Computed values

Within r2SCAN meta-GGA, polar orthorhombic (Pca21) ZrO$_2$ with Nd on 6.25% of the cation sites and compensating vacancies on 1.56% of the O sites ((001) film, ε$_{xx}$ = ε$_{yy}$ = -2%, single SQS cell (Zr$_{30}$Nd$_2$O$_{63}$)) (remark: not checked against measurements) is found to have a direction-averaged clamped-strain static permittivity of 25.3, a static dielectric constant normal to the film at fixed strain of 29.5, an average ion-clamped dielectric constant ε$_∞$ of 4.99, a static dielectric constant along the long a axis at fixed strain of 21.0, an ε$_{22}$^S (static) of 25.3 and a κ along the polar axis c (static, fixed strain) of 29.5.